With r²SCAN+U, we obtain for MgMn<sub>2</sub>(PO<sub>4</sub>)<sub>2</sub>F<sub>2</sub> (No. 2) a mean Mg Bader volume of 4.5 Å³, a mean Mn Bader volume of 7.9 Å³, a mean P Bader volume of 2.8 Å³, a mean O Bader volume of 15.2 Å³ and a mean F Bader volume of 13.9 Å³.

With DFT (r2SCAN), we obtain for Y4ZnGa3 (Pmm2) a 4p orbital population per Ga atom (occupied states) of 2.6 and a gallium 4p band centre (filled states only, Fermi level at zero) of -1.72 eV.